First-principles data

Calculations on As substituting for Se (site 2 of 3) in Tl2GeSe3 [P-1] (1 in 18) with DFT-LDA (remark: doubtful: it includes the strain energy of another functional's geometry) yield a substitution energy of 1.54 eV.
Calculations on Co replacing Au in AuLaO3 [P21/m] (1 of 6 replaced) with HSE (remark: doubtful: it includes the strain energy of another functional's geometry) yield a substitution energy of -2.43 eV.
With DFT-LDA, we obtain for Na replacing Ag (site 2 of 2) in Ag3AsS4 [Pmn21] (1 of 12 replaced) (remark: doubtful: it includes the strain energy of another functional's geometry) a substitution energy of -1.69 eV.
Calculations on Se substituting for Br (4-fold site) in CsLi2Br3 [P-4m2] (1 in 24) with r²SCAN yield a substitution energy of 2.92 eV.